Simulation summary

compound & case & theory & remark & result \\
\hline
amorphous Ga-Zn oxide (Ga:Zn = 5:1) & Zn atom (bonded to 5 O at 1.96 to 2.48 Å), defect-free, quenched sample 6 & LAK on r2SCAN geometries & such values missed their lab check; a learned potential made the glass & quadrupole coupling C_Q of ⁶⁷Zn 19.4 MHz \\
amorphous In-Ga oxide (In:Ga = 3:1) & metal with a share of the trapped electrons at interstitial H (charge -1; with two electrons trapped on metals) & r2SCAN ΔSCF & not checked against measurements; a learned potential made the glass; some sites may ionize in a larger cell; some sites aren't minima in HSE06; some sites include a lasting rearrangement of the glass; most sites are probably less stable than at charge +1 & scatter (1σ) of the core-level Ga 2p binding-energy shift (over 8 sites where that is Ga) 0.25 eV \\